Computed values

CaNiPdGa2 (I-4m2) by r2SCAN meta-GGA → states at the Fermi level per eV per atom of its element (Ca 3d) 0.35, states at the Fermi level per eV per atom of its element (Ni 3d) 0.68, states at the Fermi level per eV per atom of its element (Pd 4d) 0.29, states at the Fermi level per eV per atom of its element (Ga 4s) 0.043, states at the Fermi level per eV per atom of its element (Ga 4p) 0.48
Li2AmBr6 (P-31m) by r2SCAN+rVV10 → hole mass (in the ab plane) 1.5 m_e, hole mass (along c) 5.8 m_e